Computed values

## PbSiGe₂ in P-4m2, shear strain of +3% between the [100] and [001] directions
PET-MAD-S 1.6 (machine-learned potential) results
E(ε) − E(0): 2.776 meV/atom
shearing stress (τ): 1.108 GPa

## silicon carbide in P3m1, uniaxially strained by +3% along [0001]
EDIP (force field) results
E(ε) − E(0): 11.65 meV/atom
uniaxial stress (tension positive): 12.01 GPa

## Rb₃Cs₃O₂Br₂ in Fmmm, under biaxial strain of +1.5% in the (001) plane
SevenNet-l3i5 (machine-learned potential) results
E(ε) − E(0): 1.707 meV/atom
mean in-plane stress σ∥ (positive = tensile): 0.464 GPa

## LaNiSi in I41md, -3% biaxial strain in the (001) plane
PET-OMat-S (machine-learned potential) results
E(ε) − E(0): 10.14 meV/atom
mean in-plane stress σ∥ (positive = tensile): -2.527 GPa